Computed values

formula  space group  case  functional  remark  formation enthalpy [eV per atom]
Ta2SSe3  Pm  -  PBE+D3(BJ)  -  -0.91
SrZn4Cu  Cmmm, no. 65  -  PBEsol  -  -0.19
CoNi4Si10  Immm, no. 71  -  MACE-MPA-0 (machine-learned potential)  -  -0.39
SnSb2Te4  R-3m  sheet, 1 layer  TPSS  doubtful: it includes the strain energy of another functional's geometry  -0.18
Ga5P2As3  Imm2, no. 44  -  PBEsol  -  -0.35
CuSe  P4/nmm, no. 129  ultrathin sheet, 1 layer  SevenNet-l3i5 (machine-learned potential)  doubtful: it includes the strain energy of another functional's geometry  -0.08
HgSb2O6  P-31m  -  PBE  doubtful  -1.15
KRb2Au3Sb2  R-3m, no. 166  -  PBEsol  -  -0.40